First-principles data

According to DFT-PBEsol, orthorhombic Ag3Zn6GaB2O12 (I222) has an E_mix (ref. AgZn2BO4 and AgZn2GaO4, both I-42m) of 8.146 meV atom⁻¹.
At the GAM level, orthorhombic Ag3Zn6Ga2BO12 (I222) (remark: doubtful: it includes the strain energy of another functional's geometry) shows an E_mix (ref. AgZn2BO4 and AgZn2GaO4, both I-42m) of 10.89 meV atom⁻¹.